Crystal	System	Theory	Remark	ΔG of the product complex vs. separated reactants (25 °C) [kJ mol⁻¹]
the aqueous cleavage of the Si-Ge bond of Si(GeH3)(OH)2-GeH3 (a cluster model of SiGe) by F⁻	6 further explicit waters, etchant at 1 mol/L, associative path	LC-ωPBE-D3(BJ)/SMD//B3LYP-D4	this method missed its lab check	-61.2
reaction of the OH⁻ anion with Si(OH)2F–OSiH3 (model compound for SiO2) that cleaves the Si–O linkage in water	6 further explicit waters, etchant at 1 mol/L, associative path	ωB97M-V/C-PCM//B3LYP-D4	this method missed its lab check	-25.2
Si-N bond breaking by aqueous NH4⁺/HF2⁻ etchant in the Si nitride model cluster Si(NH2)2(OH)-N(SiH3)2	3 further explicit waters, etchant at 1 mol/L, its parts already together, associative path	PBE0-D3(BJ)/SMD//B3LYP-D4	this method missed its lab check	-50.9
Si-Si scission by OH⁻(aq) (Si model cluster: SiH(SiH3)2-SiH3)	2 further explicit waters, etchant at 1 mol/L, associative path	PBE0-D3(BJ)/SMD//B3LYP-D4	this method missed its lab check	-42.0
aqueous-phase Si-O bond-breaking reaction between the H2PO4⁻ anion and Si(OH)F2-OH	3 further explicit waters, etchant at 1 mol/L, associative path	r2SCAN-D4/SMD//B3LYP-D4	this method missed its lab check	-0.4
cleavage of the Si–O bond by HF in water for the Si(OH)3-OSi(OH)2F cluster model of SiO2	3 further explicit waters, etchant at 1 mol/L, associative path	r2SCAN-D4/SMD//B3LYP-D4	this method missed its lab check	-2.4
the aqueous oxidation of the Zn-S bond of Zn(OH)(H2O)2-SH (a cluster model of ZnS) by Br2	3 further explicit waters, etchant at 1 mol/L, multistep oxidation	PBE0-D3(BJ)/SMD//B3LYP-D4	this method missed its lab check; includes the metal's uptake of water; the metal may hold too few waters	-127.8
the aqueous cleavage of the Si-O bond of Si-OH at a corner of the cube Si8O12, whose other corners bear H (a cluster model of SiO2) by HF2⁻	3 further explicit waters, etchant at 1 mol/L, associative path	PBE0-D3(BJ)/SMD//B3LYP-D4	this method missed its lab check	40.4
the aqueous oxidation of the Zn-Te bond of Zn(OH)(H2O)2-TeH (a cluster model of ZnTe) by Br2	3 further explicit waters, etchant at 1 mol/L, multistep oxidation	LC-ωPBE-D3(BJ)/SMD//B3LYP-D4	this method missed its lab check; a structure keeps a stray imaginary mode; includes the metal's uptake of water; the metal may hold too few waters	-199.9
Si-Si scission by OH⁻(aq) (Si model cluster: Si(OH)3-SiH2F)	3 further explicit waters, etchant at 1 mol/L, associative path	ωB97M-V/SMD//B3LYP-D4	this method missed its lab check	-140.1
Si-N cleavage by F⁻(aq) + NH4⁺(aq) in Si(NH2)(OH)2-NHSiH3 (SiN cluster model)	3 further explicit waters, etchant at 1 mol/L, its parts already together, associative path	ωB97M-V/C-PCM//B3LYP-D4	this method missed its lab check	-41.1
Si-N bond breaking by aqueous N(CH3)4⁺/OH⁻ etchant in the Si nitride model cluster Si(OH)3-NHSi(OH)3	3 further explicit waters, etchant at 1 mol/L, its parts already together, associative path	LC-ωPBE-D3(BJ)/SMD//B3LYP-D4	this method missed its lab check	-64.2
hydrolytic Si–O bond scission by water alone in aqueous SiF3-OGa(OH)2(H2O) (a molecular model of gallium silicate)	3 further explicit waters, in pure water, associative path	LC-ωPBE-D3(BJ)/SMD//B3LYP-D4	this method missed its lab check; includes the metal's uptake of water; the metal may hold too few waters; forms with a further bridge, which can be much lower, were left out	0.2
cleavage of the Si–O bond by HF in water for the SiF3-OSi(OH)3 cluster model of SiO2	2 further explicit waters, etchant at 1 mol/L, associative path	DLPNO-CCSD(T)/CBS//B3LYP-D4 plus ωB97M-V/SMD solvation	this method missed its lab check	25.4
the aqueous cleavage of the Si-Si bond of SiF3-SiF3 (a cluster model of silicon) by OH⁻	3 further explicit waters, etchant at 1 mol/L, associative path	PBE0-D3(BJ)/SMD//B3LYP-D4	this method missed its lab check	-191.4
OH⁻-mediated aqueous cleavage, with N(CH3)4⁺, of the Si-Si bond of Si(OH)F-Si on a cage edge, in a ten-atom silicon cluster model capped with H mimicking a (100) face	3 further explicit waters, etchant at 1 mol/L, its parts already together, associative path	ωB97M-V/C-PCM//B3LYP-D4	this method missed its lab check	-125.9